DFT results

We ran r2SCAN with HSE06 band edges on a Hf/Cd2SeTe (001) stack (remark: this method failed a lab check: a barrier's change between two contacts on one III–V crystal; this method failed a lab check: a barrier's change between two nitrides or other such compounds on Si or Ge) and found that its electron Schottky barrier is -0.0540 eV and its hole Schottky barrier is 1.15 eV.
When a CsCl-type TbMg (100) contact to kesterite-type Cu2ZnSnS4 (100) is calculated with r2SCAN+rVV10 with HSE06 band edges (remark: this method failed a lab check: a barrier's change between two metals on one substrate; 4f levels left out), the electron Schottky barrier is 0.312 eV and the hole Schottky barrier is 1.02 eV.
We ran r2SCAN+rVV10 with HSE06 band edges on Fm-3m NbN(100) on I-42d MgGeAs2(101) (remark: this method failed a lab check: a barrier's change between two metals on one substrate) and found that its electron Schottky barrier is 0.803 eV and its hole Schottky barrier is 0.710 eV.
When a monoclinic Ni3Sn4 (001) contact to cubic SiC2N4 (110) is calculated with r2SCAN+rVV10 with HSE06 band edges (remark: this method failed a lab check: a barrier's change between two metals on one substrate), the electron Schottky barrier is 3.32 eV and the hole Schottky barrier is 2.24 eV.